{"formula": "atomic H adsorbed on Al-terminated RuAl(100) precovered with 3.1 (Cp) per nm²", "case": "1.61 nm² surface supercell", "xc": "rev-vdW-DF2", "d(H_ads–Al_surf), shortest [Å]": 1.64}